First-principles data

When MoPd5Si4 (#123) is calculated with MS-B86bl, the mean density of states in a window of roughly ±0.2 eV centred on E_F is 0.447 states/eV per atom.
We ran DFT (PBEsol) on Sr2BiSbO6 (#12) (remark: doubtful) and found that its hole conductivity effective mass (directional harmonic mean) is 1.111 m_0.
When TiIrRhAl (#119) is calculated with PET-MAD-S 1.6 (machine-learned potential), the c44 is 98.22 GPa, the Poisson's ratio from the Hill-averaged bulk and shear moduli is 0.304, the polycrystalline longitudinal sound velocity is 5.448 km s⁻¹, the polycrystalline shear wave velocity is 2.890 km s⁻¹ and the Θ_D (elastic) is 396.8 K.
We ran DFT (LDA) on Si9C7 (P3m1) (at 2 GPa) and found that its mean density of states in a window of roughly ±0.4 eV centred on E_F is 0.215 states/eV per atom.
When C4H10N2S4 (#14) (pressurized to 2 GPa) is calculated with r2SCAN+D3(BJ), the wavenumber of the lowest-lying optical phonon at the Brillouin zone centre (negative if imaginary) is 44.77 cm⁻¹.
When Fe6BGe2 (P-62m) is calculated with hybrid DFT (HSE06), the calculated E_gap is 0.00 eV.
We ran DFT (r2SCAN) on Y2TaCo2 (#71) and found that its mean density of states in a window of roughly ±0.2 eV centred on E_F is 0.861 states/eV per atom.
We ran r2SCANh on Ag2HgSiSSe3 (#8) and found that its absorption edge at α = 10 μm⁻¹ is 2.309 eV, its reflectivity R(λ = 589 nm) is 25.93 %, its refractive index at 589 nm is 3.036, its absorption index k at 589 nm is 0.326, its refractive index at 193 nm is 2.124 and its absorption index k at 193 nm is 1.450.
When CH4N2Se (#18) is calculated with HSE06+D3(BJ), the calculated E_gap is 3.70 eV.
We ran DFT (PBEsol) on SrPdFeAs2 (F222) and found that its calculated E_gap is 0.00 eV.
We ran rVV10 on ordered Hf0.5Ti0.5Te2 (#10) and found that its cell volume per atom is 29.6 Å3/atom.
We ran DFT (r2SCAN) on CaCuAs (#109) and found that its mean density of states in a window of roughly ±0.2 eV centred on E_F is 0.234 states/eV per atom and its energy per atom referenced to the P63/mmc structure is 66.93 meV/atom.
We ran DFT (r2SCAN) on yttrium arsenide (YAs) (#221) (with the lattice vectors of YSb) and found that its mean density of states in a window of roughly ±0.2 eV centred on E_F is 0.361 states/eV per atom.
When alpha-NiMoO4 (C2/m) (+1.6% biaxial strain in the (100) plane) is calculated with BLYP, the total magnetic moment per atom is 0.33 μ_B/atom.
We ran SevenNet-l3i5+D3(BJ) (machine-learned potential) on BaCa2GaO4F (#140) and found that its c44 is 58.51 GPa, its Poisson's ratio from the Hill-averaged bulk and shear moduli is 0.251, its polycrystalline longitudinal sound velocity is 6.005 km s⁻¹, its polycrystalline shear wave velocity is 3.464 km s⁻¹ and its Θ_D (elastic) is 477.1 K.
We ran GFN1-xTB (tight binding) on titanium monoxide (TiO) (#189) and found that its mean density of states in a window of roughly ±0.2 eV centred on E_F is 0.828 states/eV per atom, its G_VRH is 64.56 GPa, its Young's modulus (Voigt–Reuss–Hill average) is 171.5 GPa, its c11 is 273.6 GPa, its c12 is 148.8 GPa and its c13 is 84.45 GPa.
We ran hybrid DFT (HSE06) on Mg2MnCl6 (#12) (AFM stacking of FM (010) layers) and found that its largest atomic spin magnetic moment is 4.567 μ_B.
We ran SevenNet-l3i5 (machine-learned potential) on NdIrAs (#109) and found that its c44 is 17.07 GPa, its Poisson's ratio from the Hill-averaged bulk and shear moduli is 0.419, its polycrystalline longitudinal sound velocity is 3.705 km s⁻¹, its polycrystalline shear wave velocity is 1.379 km s⁻¹ and its Θ_D (elastic) is 167.0 K.
We ran DFT (r2SCAN) on GdTiO3 (#194) and found that its calculated E_gap is 0.00 eV.
We ran DFT (PBEsol) on LiBi2NbSe6 (C2/m) and found that its mass density is 6.036 g/cc, its average nearest-neighbor distance is 2.612 angstrom, its a-axis lattice constant is 13.65 angstrom, its unit-cell edge length b is 7.263 angstrom, its c-axis length is 11.06 angstrom and its ∠(a, c) of the conventional cell is 95.83 deg.
When Ga4Te2SeS (#160) is calculated with PET-OMAD-S+D3(BJ) (machine-learned potential), the ΔH_f is -0.39 eV/atom.
We ran DFT (PBEsol) on Ga3B5N6Sb2 (#6) (pressurized to 2.5 GPa) and found that its a-axis lattice constant is 4.990 angstrom, its unit-cell edge length b is 5.500 angstrom, its c-axis length is 7.017 angstrom, its mass density is 5.093 g/cc, its average nearest-neighbor distance is 1.618 angstrom and its shortest B nearest-neighbour distance is 1.384 angstrom.
When MnFeGe (#59) is calculated with DFT (r2SCAN), the ΔH_f is -0.16 eV/atom.
When SrCaPd2In4Si2 (C2) is calculated with r2SCAN-L, the mean density of states in a window of roughly ±0.2 eV centred on E_F is 0.273 states/eV per atom.